First-principles data

Q: What does r²SCAN+rVV10 give for HfPt4S10 in C2/m?
A: The mean distance d_avg of the 6 nearest atoms from the Pt site is 2.396 angstrom.